Simulation summary

When the gas-phase protolysis Nb(NH2)Cl4 + NH3 → Nb(NH2)2Cl3 + HCl is calculated with ωB97X-D3(BJ), the Nb-N distance (new bond in the first product) is 1.96 Å, the Nb-N Mayer bond order (new bond in the first product) is 1.23, the Hirshfeld charge on the Nb in the first product is 0.81 e, the H-Cl distance (new bond in the second product) is 1.28 Å and the H-Cl Mayer bond order (new bond in the second product) is 0.99.